Simulation summary

LaAgGa2Al4 in P4/mmm
functional: r²SCAN
a-axis plasma energy: 4.1 eV
ω_p (E ∥ c): 3.2 eV

Ba2Bi3 in Immm
functional: PBEsol+SOC
a-axis plasma energy: 2.2 eV
plasma energy ħω_p in the b direction: 5.1 eV
ω_p (E ∥ c): 1.1 eV

Ba2PtIrN2 in Pmmm
functional: PBEsol+SOC
a-axis plasma energy: 5.5 eV
plasma energy ħω_p in the b direction: 5.1 eV
ω_p (E ∥ c): 1.2 eV

Ga2TeY2 in R-3m
functional: PBEsol+SOC
plasma energy ħω_p: 2.7 eV
v_F,rms: 0.56 ×10⁶ m/s
logarithmic average phonon frequency ω_log: 16 meV
λ-weighted rms phonon frequency √⟨ω²⟩: 18 meV
electron-phonon coupling constant λ times mean square phonon energy: 52 meV²
median phonon energy weighted by α²F(ω)/ω: 18 meV

CGaV2 MAX phase
functional: r²SCAN
plasma energy ħω_p: 4.0 eV
v_F,rms: 0.35 ×10⁶ m/s
logarithmic average phonon frequency ω_log: 31 meV
λ-weighted rms phonon frequency √⟨ω²⟩: 41 meV
electron-phonon coupling constant λ times mean square phonon energy: 540 meV²
median phonon energy weighted by α²F(ω)/ω: 32 meV

AgLa2Pd2 in P4/mbm
functional: r²SCAN
plasma energy ħω_p: 3.5 eV
v_F,rms: 0.38 ×10⁶ m/s
D(E_F) including both spins: 0.77 per eV per atom
total e–ph coupling constant: 0.61
transport e-ph coupling strength (λ_tr): 0.59
phonon energy at which the cumulative transport electron-phonon coupling reaches half its total: 7.9 meV

NbO-type NW
functional: r²SCAN
plasma energy ħω_p: 5.5 eV
v_F,rms: 0.72 ×10⁶ m/s
D(E_F) including both spins: 0.26 per eV per atom
total e–ph coupling constant: 0.56
transport e-ph coupling strength (λ_tr): 0.57
phonon energy at which the cumulative transport electron-phonon coupling reaches half its total: 18 meV

B4Mn2Ta in Immm
functional: PBEsol
ħω_p (majority spin): 3.1 eV
majority-spin DOS at E_F: 0.14 per eV per atom
λ_ep for majority-spin carriers: 0.18
transport e-ph coupling strength of majority-spin electrons: 0.19
Drude plasma energy ħω_p in the minority-spin channel: 3.0 eV
Fermi-level DOS of minority-spin electrons: 0.21 per eV per atom

CsCl-type TlY
functional: PBEsol+SOC
plasma energy ħω_p: 3.7 eV
v_F,rms: 0.41 ×10⁶ m/s
logarithmic average phonon frequency ω_log: 7.4 meV
λ-weighted rms phonon frequency √⟨ω²⟩: 10 meV
electron-phonon coupling constant λ times mean square phonon energy: 32 meV²
median phonon energy weighted by α²F(ω)/ω: 7.2 meV

CoPTa4 in P4/mcc
functional: PBEsol+SOC
a-axis plasma energy: 1.5 eV
ω_p (E ∥ c): 1.6 eV

HfInRh4Zn2 in P4/mmm
functional: r²SCAN
a-axis plasma energy: 3.6 eV
ω_p (E ∥ c): 3.8 eV

C2GaTi3 in P63/mmc
functional: r²SCAN
a-axis plasma energy: 4.2 eV
ω_p (E ∥ c): 1.7 eV

PdAuBi2 in P-3m1
functional: PBEsol+SOC
plasma energy ħω_p: 5.4 eV
v_F,rms: 0.81 ×10⁶ m/s
D(E_F) including both spins: 0.40 per eV per atom
total e–ph coupling constant: 0.48
transport e-ph coupling strength (λ_tr): 0.48
phonon energy at which the cumulative transport electron-phonon coupling reaches half its total: 7.8 meV

CoHf2V3 in R-3m
functional: r²SCAN
a-axis plasma energy: 2.6 eV
ω_p (E ∥ c): 3.0 eV

Au2MgPd in P4/mmm
functional: r²SCAN
plasma energy ħω_p: 5.7 eV
v_F,rms: 1.05 ×10⁶ m/s
logarithmic average phonon frequency ω_log: 11 meV
λ-weighted rms phonon frequency √⟨ω²⟩: 15 meV
electron-phonon coupling constant λ times mean square phonon energy: 29 meV²
median phonon energy weighted by α²F(ω)/ω: 10 meV

OSc4Y in Cmcm
functional: r²SCAN
plasma energy ħω_p: 2.3 eV
v_F,rms: 0.22 ×10⁶ m/s
D(E_F) including both spins: 0.84 per eV per atom
total e–ph coupling constant: 0.45
transport e-ph coupling strength (λ_tr): 0.50
phonon energy at which the cumulative transport electron-phonon coupling reaches half its total: 16 meV

Ga5RhSc in P4/mmm
functional: r²SCAN
a-axis plasma energy: 5.6 eV
ω_p (E ∥ c): 4.5 eV

BaGa4Pt2 in Immm
functional: PBEsol+SOC
a-axis plasma energy: 6.0 eV
plasma energy ħω_p in the b direction: 4.2 eV
ω_p (E ∥ c): 3.8 eV

AlCTi2 MAX phase in P63/mmc
functional: r²SCAN
plasma energy ħω_p: 4.0 eV
v_F,rms: 0.52 ×10⁶ m/s
logarithmic average phonon frequency ω_log: 35 meV
λ-weighted rms phonon frequency √⟨ω²⟩: 43 meV
electron-phonon coupling constant λ times mean square phonon energy: 290 meV²
median phonon energy weighted by α²F(ω)/ω: 34 meV

CGa2Mo2 in P63/mmc
functional: r²SCAN
plasma energy ħω_p: 3.6 eV
v_F,rms: 0.45 ×10⁶ m/s
logarithmic average phonon frequency ω_log: 23 meV
λ-weighted rms phonon frequency √⟨ω²⟩: 37 meV
electron-phonon coupling constant λ times mean square phonon energy: 400 meV²
median phonon energy weighted by α²F(ω)/ω: 23 meV

GaNiTm in Pnma
functional: r²SCAN
a-axis plasma energy: 3.8 eV
plasma energy ħω_p in the b direction: 4.3 eV
ω_p (E ∥ c): 2.9 eV

MgPdSm in P-62m
functional: r²SCAN
plasma energy ħω_p: 3.3 eV
v_F,rms: 0.34 ×10⁶ m/s
logarithmic average phonon frequency ω_log: 9.5 meV
λ-weighted rms phonon frequency √⟨ω²⟩: 12 meV
electron-phonon coupling constant λ times mean square phonon energy: 85 meV²
median phonon energy weighted by α²F(ω)/ω: 9.8 meV

A15 IrNb3
functional: r²SCAN
plasma energy ħω_p: 4.2 eV
v_F,rms: 0.46 ×10⁶ m/s
D(E_F) including both spins: 0.54 per eV per atom
total e–ph coupling constant: 0.48
transport e-ph coupling strength (λ_tr): 0.49
phonon energy at which the cumulative transport electron-phonon coupling reaches half its total: 18 meV

HfZr5 in P6/mmm
functional: PBEsol+SOC
plasma energy ħω_p: 3.9 eV
v_F,rms: 0.42 ×10⁶ m/s
D(E_F) including both spins: 0.74 per eV per atom
total e–ph coupling constant: 0.47
transport e-ph coupling strength (λ_tr): 0.47
phonon energy at which the cumulative transport electron-phonon coupling reaches half its total: 14 meV

CSb3Zr5 in P63/mcm
functional: r²SCAN
plasma energy ħω_p: 2.2 eV
v_F,rms: 0.24 ×10⁶ m/s
D(E_F) including both spins: 0.66 per eV per atom
total e–ph coupling constant: 0.70
transport e-ph coupling strength (λ_tr): 0.72
phonon energy at which the cumulative transport electron-phonon coupling reaches half its total: 15 meV

CdPd2Sm2 in P4/mbm
functional: r²SCAN
a-axis plasma energy: 3.9 eV
ω_p (E ∥ c): 3.5 eV

Ti2NbSi2 in P4/mbm
functional: r²SCAN
plasma energy ħω_p: 3.5 eV
v_F,rms: 0.40 ×10⁶ m/s
D(E_F) including both spins: 0.46 per eV per atom
total e–ph coupling constant: 0.24
transport e-ph coupling strength (λ_tr): 0.24
phonon energy at which the cumulative transport electron-phonon coupling reaches half its total: 27 meV

NiSi3Sr in I4mm
functional: r²SCAN
a-axis plasma energy: 5.3 eV
ω_p (E ∥ c): 3.7 eV

TiMo2AlC2 in P63/mmc
functional: r²SCAN
plasma energy ħω_p: 3.3 eV
v_F,rms: 0.32 ×10⁶ m/s
D(E_F) including both spins: 0.50 per eV per atom
total e–ph coupling constant: 0.57
transport e-ph coupling strength (λ_tr): 0.60
phonon energy at which the cumulative transport electron-phonon coupling reaches half its total: 24 meV

BaIr2P2 in I4/mmm
functional: PBEsol+SOC
plasma energy ħω_p: 4.1 eV
v_F,rms: 0.48 ×10⁶ m/s
logarithmic average phonon frequency ω_log: 15 meV
λ-weighted rms phonon frequency √⟨ω²⟩: 23 meV
electron-phonon coupling constant λ times mean square phonon energy: 300 meV²
median phonon energy weighted by α²F(ω)/ω: 13 meV

MgNb3S6 in P6322
functional: r²SCAN
a-axis plasma energy: 2.8 eV
ω_p (E ∥ c): 1.5 eV

Mn5Nb4Ti in P4/mmm
functional: r²SCAN
plasma energy ħω_p: 4.8 eV
v_F,rms: 0.61 ×10⁶ m/s
logarithmic average phonon frequency ω_log: 24 meV
λ-weighted rms phonon frequency √⟨ω²⟩: 28 meV
electron-phonon coupling constant λ times mean square phonon energy: 110 meV²
median phonon energy weighted by α²F(ω)/ω: 28 meV